Al3Zr (I4/mmm), interstitial Al, D023 structure
functional: RPBE
remark: not checked against measurements
effective formation energy (stoichiometric crystal at 300 °C): 2.20 eV

iridium monosilicide (Pnma), silicon interstitial
functional: DFT (PBEsol)
remark: not checked against measurements; the perfect crystal would probably distort at 0 K; the crystal distorts easily, so it may depend on the cell; may not be converged with the cell's size
effective formation energy (stoichiometric crystal at 300 °C): 2.93 eV